DFT results

Crystal; System; Functional; Remark; Isotropic hyperfine coupling constant of ¹⁷⁷Hf [MHz]; ¹⁷⁷Hf dipolar HFC A_dip (A∥ = A_iso + 2A_dip) [MHz]
m-HfO₂; nitrogen–lithium defect pair (N_O–Liᵢ), charge -1, spin 1/2, on the O site with 4 Hf at a mean 2.20 Å, about C1 symmetry, nucleus: Hf with 6 O at 2.07 to 2.30 Å, 1 N at 2.16 Å and 1 Li at 2.68 Å, 3.34 Å from the atom with the most spin; PBEsol on HSE06 geometries; "hardly checked against measurements for such a metal; this charge is never the stable one; the orbital term is left out, and may be large; the isotropic part lacks core polarization"; -5.52; 4.68